With r²SCAN+rVV10, we obtain for Ba1 F10 S2 [C2/c] a highest phonon frequency of 823 cm-1, a highest longitudinal phonon frequency at gamma of 823 cm-1, a mean phonon frequency of 309 cm-1, a Debye temperature of the mean phonon frequency of 593 K, a widest phonon gap of 34 cm-1 and a zero point energy of 57.5 meV/atom.
Calculations on holes in the valence band of ordered Sc₀.₂₅Ga₀.₇₅N [Cm] with HSE06 + SOC yield a Seebeck coefficient at 900 K (doping 1e+18 per cm³) of 807 μV/K, a Seebeck coefficient at 900 K (doping 1e+19 per cm³) of 609 μV/K, a Seebeck coefficient at 900 K (doping 1e+20 per cm³) of 411 μV/K and a Seebeck coefficient at 900 K (doping 1e+21 per cm³) of 216 μV/K.
With r²SCAN+rVV10, we obtain for K2CaZrSe4 [P2/m] (at 600 K) a lattice thermal conductivity within one 100 nm grain (a) of 1.3 W/(m K), a lattice thermal conductivity within one 100 nm grain (b) of 1.7 W/(m K) and a lattice thermal conductivity within one 100 nm grain (c) of 1.0 W/(m K).
With HSE06 + SOC, we obtain for conduction electrons in Na2 O6 Sn1 Te1 [P2₁/c] a Seebeck coefficient at 900 K (doping 1e+18 per cm³) of -531 μV/K, a Seebeck coefficient at 900 K (doping 1e+19 per cm³) of -334 μV/K and a Seebeck coefficient at 900 K (doping 1e+20 per cm³) of -153 μV/K.
Calculations on Au2 Ba1 Ge1 S2 Se2 [C2] with r²SCAN and r²SCAN+rVV10 yield a highest polar longitudinal frequency of 379 cm-1.
Calculations on conduction electrons in Mg2 P4 Si1 Sn1 [I4̄] with HSE06 + SOC yield a Seebeck coefficient at 900 K (doping 1e+18 per cm³) of -644 μV/K, a Seebeck coefficient at 900 K (doping 1e+19 per cm³) of -447 μV/K, a Seebeck coefficient at 900 K (doping 1e+20 per cm³) of -262 μV/K and a Seebeck coefficient at 900 K (doping 1e+21 per cm³) of -118 μV/K.
With r²SCAN+U, we obtain for Na4 Ni1 O6 Te1 [P1̄] (at 300 K) a frequency below which heat is carried (50%) of 78 cm-1 and a frequency below which heat is carried (90%) of 224 cm-1.
With r²SCAN+rVV10, we obtain for SbAsTe3 [C2/m] (at 300 K) a frequency below which heat is carried in 100 nm grains (50%) of 34 cm-1 and a frequency below which heat is carried in 100 nm grains (90%) of 99 cm-1.
With r²SCAN+rVV10, we obtain for N2 Nd4 Te3 [Pnma] (at 600 K) a cubic forces at classical thermal displacements percent of harmonic of 22, a four phonon percent of heat carrying phonons scattering of 9 and a tunnelling percent of conductivity of 34.
With r²SCAN+U, we obtain for Ce2 O4 Si1 Te1 [Pbcm] (remark: without LO-TO splitting) a highest zone-center phonon of 932 cm-1.
Calculations on kusachiite (copper bismuthate) (at 600 K) with DFT (r2SCAN) yield a median free path (heat carriers) of 25 nm, a median speed (heat carriers) of 1.8 km/s and a median lifetime (heat carriers) of 13 ps.
Calculations on holes in the valence band of Ba2 H7 O7 Tl1 [C2/c] with r²SCAN + SOC (remark: The holes are so heavy that they may hop rather than move in bands, which the calculation assumes) yield a Seebeck coefficient at 300 K (doping 1e+18 per cm³) of 705 μV/K, a Seebeck coefficient at 300 K (doping 1e+19 per cm³) of 507 μV/K, a Seebeck coefficient at 300 K (doping 1e+20 per cm³) of 309 μV/K and a Seebeck coefficient at 300 K (doping 1e+21 per cm³) of 118 μV/K.
With r²SCAN+rVV10, we obtain for Ba1 S3 Si1 [C2/c] (at 600 K) a frequency below which heat is carried in 100 nm grains (50%) of 31 cm-1 and a frequency below which heat is carried in 100 nm grains (90%) of 68 cm-1.
With HSE06 + SOC, we obtain for Ag1 Bi2 Cl1 Se3 [P2₁/m] a undoped Seebeck coefficient (best conducting, 600 K) of -232 μV/K, a undoped Seebeck coefficient (best conducting, 900 K) of -125 μV/K, a undoped Seebeck coefficient (second, 600 K) of 239 μV/K, a undoped Seebeck coefficient (second, 900 K) of 200 μV/K, a undoped Seebeck coefficient (third, 600 K) of 191 μV/K and a undoped Seebeck coefficient (third, 900 K) of 218 μV/K.
Calculations on vanadium tetraphosphide [C2/c] (at 600 K) with DFT (r2SCAN) yield a lattice thermal conductivity of 12 W/(m K), an isotopically pure lattice thermal conductivity of 12 W/(m K), a lattice thermal conductivity in 100 nm grains of 8.3 W/(m K), a lattice thermal diffusivity of 5.0 mm²/s, an isochoric heat capacity of 2.38 MJ/(m³ K) and a heat capacity weighted anharmonic linewidth percent of frequency of 1.1.
With r²SCAN + SOC, we obtain for holes in MgTiTeO6 [P-31c] (remark: The holes are so heavy that they may hop rather than move in bands, which the calculation assumes) a Seebeck coefficient at 900 K (doping 1e+18 per cm³) of 900 μV/K, a Seebeck coefficient at 900 K (doping 1e+19 per cm³) of 702 μV/K, a Seebeck coefficient at 900 K (doping 1e+20 per cm³) of 503 μV/K and a Seebeck coefficient at 900 K (doping 1e+21 per cm³) of 304 μV/K.
With hybrid DFT (HSE06), we obtain for Sr5SeS4 [C2/m] an electronic permittivity of 4.29, a refractive index of 2.07, a birefringence of 0.002, a reflectance below the gap of 0.122 and an electronic polarisability of 34.8 Å³ per formula unit.
Calculations on holes in the valence band of ordered Cd₀.₇₅Zn₀.₂₅Se [P4̄3m] with r²SCAN + SOC yield a Seebeck coefficient at 600 K (doping 1e+18 per cm³) of 622 μV/K, a Seebeck coefficient at 600 K (doping 1e+19 per cm³) of 425 μV/K, a Seebeck coefficient at 600 K (doping 1e+20 per cm³) of 236 μV/K and a Seebeck coefficient at 600 K (doping 1e+21 per cm³) of 99 μV/K.
Calculations on La1 Ni1 O6 Te1 [C2] with r²SCAN+U yield a magnetic moment of 0.11 μB/atom.
With HSE06 + SOC, we obtain for electrons in Ag2IF·H2O [P21] a Seebeck coefficient at 900 K (doping 1e+18 per cm³) of -479 μV/K, a Seebeck coefficient at 900 K (doping 1e+19 per cm³) of -285 μV/K and a Seebeck coefficient at 900 K (doping 1e+20 per cm³) of -117 μV/K.
Calculations on Al6 B5 F3 O15 [P6₃/m] (at 300 K) with DFT (r2SCAN) yield a median speed (heat carriers along the best direction) of 4.5 km/s and a median lifetime (heat carriers along the best direction) of 14 ps.
With DFT (r2SCAN), we obtain for ordered Ba₀.₅Ca₀.₅O₂ [P1̄] an energy above hull of 72 meV/atom, a cohesive energy of 4.63 eV/atom and a density of 4.43 g/cm³.
Calculations on Mg2VO3(PO4) [Cm] with DFT (r2SCAN) yield a largest Pockels coefficient of 4.52 pm/V, a largest n3r of 29.7 pm/V and a largest n3r over the permittivity along the field of 2.13 pm/V.
Calculations on Bi1 In1 Te2 [R3m] (at 300 K) with r²SCAN+rVV10 yield a lattice thermal conductivity within one 100 nm grain (a) of 0.58 W/(m K), a lattice thermal conductivity within one 100 nm grain (b) of 0.58 W/(m K) and a lattice thermal conductivity within one 100 nm grain (c) of 0.38 W/(m K).